First-principles data

[HSE06 ΔSCF on r2SCAN geometries] amorphous oxide with a metal composition of In:Ga:Zn = 3:2:1, Ga atom (with a share of the trapped electrons; neighbours O at 1.86, 1.89 and 1.92 Å; nearest metal In at 2.62 Å; 2.09 Å from the defect) at an O vacancy holding one H (charge -1; as H on metal; the missing O was bonded to 2 In, 1 Ga and 1 Zn; nearest metals Ga at 2.1 Å, In at 2.1 Å, Zn at 2.5 Å, In at 2.5 Å and In at 3.6 Å) (remark: not checked against measurements; a learned potential made the glass; metals trap two of the electrons, and in HSE06 such forms are almost never as stable as charge +1; includes a lasting rearrangement of the glass; without the cell's charged background, about 0.2 eV higher per unit of positive charge): core-level Ga 2p binding-energy shift (relative to its element's mean in the defect-free film) = -0.21 eV
[DFT (r2SCAN)] Si2 V1 (space group P6₂22), substrate-free layer, 1.13 nm thick, parallel to the (10-10) plane, 17 atomic planes, both surfaces truncated at the Si plane 0.64 Å above the next Si plane, current in the [1-210] direction at 300 K, site-projected within atomic spheres (remark: magnetic here, unlike the bulk, perhaps spuriously; functionals differ widely on its moments): share of the ballistic conductance (layer 13 from the top, Si) = 0.7 %, share of the ballistic conductance (layer 14 from the top, Si) = 0.6 %, share of the ballistic conductance (layer 15 from the top, V) = 23.7 %, share of the ballistic conductance (layer 16 from the top, Si) = 0.7 %, share of the ballistic conductance (layer 17 from the top, Si) = 5.8 %
[DD-PBE0 on HSE06 geometries] anatase TiO₂ (space group I4₁/amd), Al–Y complex (Al_Ti–Y_Ti), net charge -1, electron spin 1/2, roughly Cs local symmetry (remark: this charge is never the stable one): net spin on all the Al atoms = -0.01 electrons, net spin on all the O atoms = 1.03 electrons, net spin on all the Ti atoms = -0.03 electrons, net spin on all the Y atoms = 0.00 electrons
[r2SCAN+rVV10//rev-vdW-DF2] dissociation of adsorbed MoI₄ into adsorbed MoI₃ and I on O-precovered Mo(110) (10.7 O atoms per nm²), surface cell area 1.12 nm² (remark: the same calculation in rev-vdW-DF2 missed its lab check on clean surfaces' barriers; the layer rearranges into a higher form than its reference, and a lower one may exist; it may split as it lands; the layer has a lower arrangement that the search missed; the saddle has no imaginary mode on a rigid slab): activation barrier from the adsorbed reactant = 0.99 eV
[ωB97M-V/C-PCM//B3LYP-D4] Si-N cleavage reaction in the SiN_x wet etch by aqueous HF (model cluster SiF₃-NHSi(NH₂)₃), 1 M etchant, 3 more waters treated explicitly, associative channel (remark: this method missed its lab check; the change with temperature is unreliable; another path, with a much lower barrier, may be taken instead; ωB97M-V's Si-N barriers are far below those from measured etch rates): log10 of the Eyring rate per bond in s⁻¹ (80 °C, 1 mol/L of etchant) = 5.8
[harmonic transition-state theory on RPBE//rev-vdW-DF2] elementary step SiH₃OCH(CH₃)₂* → CH₃CH(CH₃)O* + SiH₃* over Si/Ti-terminated C54-TiSi₂(131) with lattice axes ordered a < b < c (remark: no saddle, as the path falls straight to the products): log10 of the forward rate constant in s⁻¹ (200 °C) = 13.0, log10 of the forward rate constant in s⁻¹ (300 °C) = 12.9, log10 of the forward rate constant in s⁻¹ (400 °C) = 12.9, log10 of the backward rate constant in s⁻¹ (300 °C, per site at unit coverages) = 3.6, log10 of the reaction probability per collision from the gas (300 °C) = -0.1
[PBEsol on rescaled r2SCAN geometries] Nb1 P1 (space group I4₁md), substrate-free layer, 1.84 nm thick, parallel to the (100) plane, 11-layer slab (remark: not checked against measurements): excess energy over the bulk crystal (0 K) = 0.315 eV/atom, excess energy per nominal surface area (0 K) = 2.94 J/m²
[rev-vdW-DF2] surface step SiH₃N(CH₃)₂* → N(CH₃)₂* + SiH₃* on Si-terminated tetragonal WSi₂(112) with a preadsorbed CO coverage of 9.6 nm⁻², surface cell area 1.24 nm² (remark: this method missed its lab check on clean surfaces' barriers; the layer has a lower arrangement that the search missed; the surface itself rearranges; counts from the reactant's rearranged layer; the top may be too high, as its layer is in a higher form than the reactant's; the search may have missed a lower arrangement of the layer; may include a further rebuilding of the surface; the layer is metastable; it binds differently on the clean surface): energy of the transition state less that on the clean surface, both relative to the gas = 1.44 eV
[r2SCAN on HSE06 geometries] zincite (ZnO), Ag–N complex (Ag_Zn–N_O), charge +3, spin 1/2, about Cs symmetry, nucleus: Zn with 4 O at 1.91 to 2.00 Å, 4.39 Å from the atom with the most spin, mean of 2 alike: quadrupole coupling eQVzz/h of ⁶⁷Zn = -14.0 MHz, net spin on the atom (in its Voronoi cell) = -0.001 electrons
[r2SCAN+rVV10] glassy SnO₂, reaction Sn-O + NH3 → Sn-NH2 + H-O of one molecule with one Sn-O bond, at the saddle point, site: 2.04 Å Sn–O bond selected for low product energy, Sn coordinated by 6 O, leaving O by 2 Sn, angle to the bond 141° (remark: a learned potential made the glass; other bonds change too): Bader charge of the attacked Sn = 2.52 e, Bader charge of the leaving O = -1.29 e, Bader charge of the molecule's N = -1.43 e, Bader charge of the transferred H = 0.63 e
[r2SCAN+rVV10] uncovered (110) face of tantalum, surface Ta atom (bonded to 10 Ta, and to 2 C and 2 O of the adsorbate; level with the adsorbate-free surface's top heavy atom) beside the adsorbed product of the step Mo(CO)6 → Mo(CO)5* + CO*, surface concentration Γ = 0.81 nm⁻² (remark: the product may have lower forms): shortest bond length Ta-Ta = 2.81 Å, longest bond length Ta-Ta = 3.33 Å, shortest bond length Ta-C (to the adsorbate) = 2.21 Å, longest bond length Ta-C (to the adsorbate) = 2.22 Å, shortest bond length Ta-O (to the adsorbate) = 2.30 Å, longest bond length Ta-O (to the adsorbate) = 2.32 Å
[PBEsol on HSE06 geometries] zinc-blende GaAs (space group F-43m), interstitial Ir, charge +2, spin 1/2, about Cs symmetry, nucleus: Ir with 4 As at 2.42 to 2.46 Å and 1 Ga at 2.43 Å, part of the defect and with the most spin (remark: transition-metal guests' couplings missed their lab check; the orbital term is left out, and may be large; the isotropic part lacks core polarization): axial ¹⁹³Ir hyperfine coupling b (A∥ = a + 2b) = 15.1 MHz
[r2SCAN-D4//ωB97X-D3(BJ) (ωB97X-V for some structures)] encounter complex for gas-phase conversion of WO(CH₃)Cl₃ and Al(CH₃)₃ into WO(CH₃)₂Cl₂ and Al(CH₃)₂Cl by ligand exchange, spin multiplicity 1 (remark: not checked against measurements): enthalpy at 298 K relative to the separated reactants = -45.9 kJ/mol
[optB86b-vdW on r2SCAN geometries] Al1 C1 Ta2 (space group P6₃/mmc), Pt diffusion via vacancies, substitutional on the Al site, paired with V_Al (remark: the same calculation in r2SCAN missed its lab check): activation energy of diffusion at a fixed vacancy concentration = 0.74 eV
[RPBE//rev-vdW-DF2] atomic hydrogen adsorbed on the Si-terminated (110) surface of Mo₃Si with 3.0 preadsorbed CO per nm², surface cell area 1.35 nm² (remark: the same calculation in rev-vdW-DF2 missed its lab check on clean surfaces): formation energy (against H2(g)) = 0.05 eV, change in adsorption energy from the clean surface (positive if weaker) = -0.02 eV
[r2SCAN-D4//ωB97X-D3(BJ)] the reactant complex of the gas-phase oxidative addition RuH2(PF3)3 + CH3OH → RuH3(CH3O)(PF3)3, singlet (remark: not checked against measurements): enthalpy at 298 K relative to the separated reactants = -90.8 kJ/mol
[DD-PBE0 on HSE06 geometries] wurtzite AlN (space group P6₃mc), Mg–Mg complex (Mg_Al–Mg_Al), charge -1, spin 1/2, about Cs symmetry, nucleus: Mg with 4 N at 1.99 to 2.14 Å, part of the defect, 2.14 Å from the atom with the most spin (remark: the isotropic part lacks core polarization): isotropic ²⁵Mg hyperfine coupling a = 4.98 MHz, axial ²⁵Mg hyperfine coupling b (A∥ = a + 2b) = -1.77 MHz
[ωB97X-D3(BJ)] transition state of the gas-phase abstraction Pt(CH3)2(cod) + NH2 → Pt(CH2)(CH3)(cod) + NH3, doublet path; cod: 1,5-cyclooctadiene: magnitude of the imaginary frequency = 1610 cm-1, total Hirshfeld charge on the first reactant's atoms = 0.09 e, net spin population on the first reactant's atoms = 0.45
[rev-vdW-DF2] adsorbed [Rh(acac)(CO)₂] on the (100) surface of rhodium, acac: acetylacetonate: shortest bond from adsorbate Rh to surface Rh = 2.69 Å, shortest bond from adsorbate C to surface Rh = 1.95 Å, shortest bond from adsorbate O to surface Rh = 2.07 Å, longest C-C bond length within the adsorbate = 1.51 Å, Rh-O bond length within the adsorbate = 2.21 Å, longest C-O bond length within the adsorbate = 1.36 Å
[DD-r2SCAN] wurtzite GaN (space group P63mc), Fe on Ga's site next to a vacancy of N, net spin 5 μB at charge +3 and 4 μB at charge +2, in a metastable form at charge +3 (remark: such values missed their lab check): relaxation energy (charge +3, from the geometry of charge +2) = 0.45 eV, Huang Rhys factor (charge +3, from the geometry of charge +2) = 14, effective phonon energy (charge +3, along the +3/+2 configuration coordinate) = 25 meV, relaxation energy (charge +2, from the geometry of charge +3) = 0.44 eV, Huang Rhys factor (charge +2, from the geometry of charge +3) = 14, effective phonon energy (charge +2, along the +3/+2 configuration coordinate) = 25 meV
[RPBE on r2SCAN+rVV10 geometries] short-circuited Mo(110)/wurtzite Al₀.₆₇Sc₀.₃₃N(0001)/Mo(110) capacitor, 8 cation planes thick, ordered alloy with zigzag chains of the rarer cation, bcc Mo strained to fit the film, abrupt single-domain model, with 1 N removed and 1 O added for each outermost cation at its top interface, polarized toward the top interface (remark: not checked against measurements; includes any change in the interface's reconstruction): energy change from the stoichiometric interface (relative to N2 and O2 at 0 K, uncorrected) = -2.75 eV per N replaced
[RPBE//r2SCAN+rVV10] initially bare bixbyite Y2O3(111), after adsorbing 4.6 HBr per nm², reaction HBr(g) → HBr(surface, split or whole), 1.94 nm² cell (remark: not checked against measurements; a rebuilt layer, which a real surface needn't reach): mean reaction energy (from zero up to this coverage) = -1.72 eV, mean reaction energy (from 3.1 per nm² up to this coverage) = -1.09 eV
[DFT (r2SCAN)] N1 Nb1 (space group P-6m2), interstitial C atom, kick-out geometry (lowest energy), C in the N site with the ejected N nearby, 1 N neighbours of C, host N moved off lattice positions: Bader charge of C = -0.24 e, Bader volume of C = 7.4 Å³
[LC-ωPBE-D3(BJ)/SMD//B3LYP-D4] Si-Cl bond cleavage in Si(SiH₃)₃-Cl (cluster model of halogen-etched Si) by aqueous HF₂⁻, 1 M etchant, 3 more waters treated explicitly, associative channel (remark: this method missed its lab check; the change with temperature is unreliable): log10 of the Eyring rate per bond in s⁻¹ (80 °C, 1 mol/L of etchant) = 7.1
[harmonic transition-state theory on optB88-vdW//rev-vdW-DF2] reaction Co(acac)2* → Co(CH3C(O)CHC(CH2)O)(acac)* + H* on Si-terminated CoSi2(111) precovered with 8.1 H per nm², 1.49 nm² cell, acac: acetylacetonate (remark: the same calculation in rev-vdW-DF2 missed its lab check on clean surfaces' barriers; the layer has a lower arrangement that the search missed; may be too fast, as any rise to the separated fragments isn't counted): log10 of the forward rate constant in s⁻¹ (200 °C) = 9.3, log10 of the forward rate constant in s⁻¹ (300 °C) = 10.2, log10 of the forward rate constant in s⁻¹ (400 °C) = 10.8, log10 of the reaction probability per collision from the gas (300 °C, if the layer doesn't block it) = 0.0
[PBEsol on r2SCAN geometries] Al1 N2 Ti1 (space group I4₁/amd), Nb-on-Al substitution, chemically ordered alloy (remark: not checked against measurements): solution energy (against bulk Nb and bulk Al) = -0.41 eV
[DD-r2SCAN] baddeleyite (ZrO₂), Ga–vacancy complex (Ga_Zr–V_O), most stable geometry for each charge state (remark: not checked against measurements): lowest principal value of the elastic dipole (positive if it expands the crystal) (charge -1, Fermi level at the valence band top) = -8.6 eV, middle principal value of the elastic dipole (positive if it expands the crystal) (charge -1, Fermi level at the valence band top) = -1.2 eV, highest principal value of the elastic dipole (positive if it expands the crystal) (charge -1, Fermi level at the valence band top) = 1.2 eV
[r2SCAN molecular dynamics] rearranged form of bare monoclinic HfO2(001), then modified (added HCl: 11.4 per nm²), recoil ejection of H2O from the surface, kick along the outward normal to the group H2O as a whole, which has 1 O-Hf bond to the surface and whose O lies 2.31 Å below the highest atom, 1.06 nm² cell at 0 K, one trajectory after a recoil of 1.796 eV (remark: may be off, as the trajectory didn't conserve energy well): force pulling the H2O back (at 11.8 fs) = 0.61 eV/Å, force pulling the H2O back (at 25.3 fs) = 0.83 eV/Å, force pulling the H2O back (at 40.3 fs) = 0.79 eV/Å, force pulling the H2O back (at 59.8 fs) = 0.53 eV/Å, force pulling the H2O back (at 85.3 fs) = 0.32 eV/Å, force pulling the H2O back (at 119.8 fs) = 0.12 eV/Å
[DD-PBE0 on HSE06 geometries] α-quartz SiO₂ (space group P3₂21), Ge–Hf complex (Ge_Si–Hf_Si), charge -1, spin 1/2, about C1 symmetry, nucleus: O with 1 Si at 1.61 Å, 1 Ge at 1.96 Å and 1 Hf at 2.55 Å, 1.96 Å from the atom with the most spin (remark: a lower, rearranged state exists): isotropic ¹⁷O hyperfine coupling a = -139 MHz, axial ¹⁷O hyperfine coupling b (A∥ = a + 2b) = -24.0 MHz, quadrupole coupling eQVzz/h of ¹⁷O = 4.00 MHz, net spin on the atom (in its Voronoi cell) = 0.152 electrons
[HSE06 ΔSCF] Si₄O₅N₂-covered Si(001), Si atom (bonded to 2 N at 1.84 to 1.85 Å and 2 Si at 2.35 to 2.54 Å; 1.5 Å from the defect's centre; 1.4 Å into the amorphous Si4O5N2 from the interface) at an N vacancy (charge +1; 1.6 Å into the amorphous Si4O5N2 from the interface) in a stack (remark: atoms' shifts narrowly missed their lab check; one small model of the interface; the frozen core made Si's shifts 12% too large in test molecules): core-level Si 2p binding-energy shift (relative to the same atom without the defect) = 0.04 eV
[ωB97X-D3(BJ)] the reactant complex of the gas-phase addition WO2Cl2 + SiCl(CH3)3 → WO(Si(CH3)3(O))Cl3, singlet: Si-Cl distance (bond that the reaction breaks) = 2.12 Å, Si-Cl Mayer bond order (bond that the reaction breaks) = 0.91, W-Cl distance (bond that the reaction forms) = 3.00 Å, W-Cl Mayer bond order (bond that the reaction forms) = 0.21, Si-O distance (bond that the reaction forms) = 3.41 Å, Si-O Mayer bond order (bond that the reaction forms) = 0.00
[r2SCAN+rVV10] hydrogen-passivated Si(100)-2×1 surface with one H bonded to each dimer Si atom, reaction Si-H* + GaMe3 → Si-Me* + GaHMe2 (ligand's swap with surface hydrogen), 1.18 nm² supercell (remark: so low a frequency is only rough): lower bound on the transition state's imaginary frequency = 187 cm-1